- bare tungsten(110) versus amorphous SiO2, OH coverage 4.1 nm⁻², initial uptake of HfCl4 after the inhibitor 1,3-diisopropylimidazol-2-ylidene (100 Pa; a full layer wherever it stays), p_precursor = 10 Pa: transition-state theory on r2SCAN+rVV10 (no better than guessing on published processes) (remark: this method missed its lab check on sticking probabilities; first steps on ideal surfaces, not a film's selectivity; one patch of a glass that a learned potential made; the slab has a lower form; this approach missed its lab check on selectivity; uptake on SiO2 may be too high; uptake on W(110) may be too high) log10 of the W(110)/SiO2 uptake rate ratio at 150 °C 0.0, log10 of the W(110)/SiO2 uptake rate ratio at 250 °C 0.0, log10 of the W(110)/SiO2 uptake rate ratio at 350 °C 0.0